Calculated properties

DFT-LDA gives a neutral H interstitial defect in monoclinic Ge₅Te₆ (C2/m, no. 12) (33-atom cell, Ge-rich) (remark: doubtful: it includes the strain energy of another functional's geometry) an E_form of 0.02 eV.
DFT-LDA gives a neutral B interstitial in Hf5IrNi2 (Fmmm) (32-atom cell, from the pure elements) (remark: doubtful: it includes the strain energy of another functional's geometry) an E_form of -0.28 eV.
HSE06+D3(BJ) gives a neutral In-on-Se antisite (next to 3 In) in rhombohedral InGaSSe (R3m, no. 160) (32-atom cell, from the pure elements) (remark: doubtful: it includes the strain energy of another functional's geometry) an E_form of 2.96 eV.
GGA-PBEsol predicts that a neutral Ag-on-Co antisite (next to 3 Ag, 8 Co and 1 Cu) in Co6AgCu (C2/m) (32-atom cell, from the pure elements) has an E_form of 0.53 eV.
HSE06 hybrid DFT gives a neutral missing Si atom (4-fold site) in tetragonal Ca₂Ni₄InSi₃ (P4̄m2, no. 115) (30-atom cell, from the pure elements) (remark: doubtful: it includes the strain energy of another functional's geometry) an E_form of 1.20 eV.
PET-OMat-S (machine-learned potential) gives a neutral missing B atom in tetragonal ScRh₂NiB (P4/mmm, no. 123) (30-atom cell, from the pure elements) an E_form of 0.74 eV.
r2SCAN+SOC gives a neutral Au vacancy in Zr6AuAg (I4/mmm) (32-atom cell, from the pure elements) (remark: doubtful: it includes the strain energy of another functional's geometry) an E_form of 2.55 eV.
optB88-vdW gives a neutral missing Ir atom in tetragonal YTiIr₂Al (I4̄m2, no. 119) (25-atom cell, from the pure elements) (remark: doubtful: it includes the strain energy of another functional's geometry) an E_form of 3.01 eV.